MoH6 in Im-3m by LDA (remark: doubtful) -> density of states within about 0.2 eV of the Fermi level 0.247 states/eV per atom
ZnSnO3 (zinc tin trioxide) in R3m by PET-MAD-S 1.6+D3(BJ) (machine-learned potential) -> lowest optical phonon at the zone centre (negative if imaginary) 129.6 cm⁻¹
anatase (titania) by LDA+U -> bulk modulus 194 GPa [measured: bulk modulus = 179 GPa (anatase, K' refined as 4.5, high-pressure X-ray diffraction)]
FeAs2 (iron diarsenide) in Pnnm by GW (G0W0 from PBE) -> calculated smallest direct gap 0.669 eV
Co6PtPd in P4/mmm by SevenNet-0 (machine-learned potential) -> bulk modulus 157 GPa
AlBAs2 in P-3m1 by r2SCAN+rVV10 (remark: doubtful: it includes the strain energy of another functional's geometry) -> energy of formation 0.15 eV per atom
KYAl8 in C2/m by PET-OMAD-S (machine-learned potential) -> energy of formation -0.07 eV per atom
Ag2Cr3SbO8 in R-3m by PBE+U -> net moment 0.00 μB per atom
IrWO5 in Amm2, under biaxial strain of -1.6% in the (001) plane by MACE-MPA-0 (machine-learned potential) -> energy relative to the unstrained cell 10.50 meV/atom, mean in-plane stress, positive in tension -7.939 GPa
TiSi in Cmmm, -1.2% biaxial strain in the (100) plane by PBE (remark: without LO-TO splitting) -> top optical phonon 362 cm⁻¹
TlAlSSe in R3m, under biaxial strain of +1.5% in the (0001) plane by PBEsol (remark: without LO-TO splitting) -> top optical phonon 350 cm⁻¹
GeSnO4 in P21/c, +1.6% equibiaxial strain in (001), other strain components zero by PBE (remark: without LO-TO splitting) -> top optical phonon 705 cm⁻¹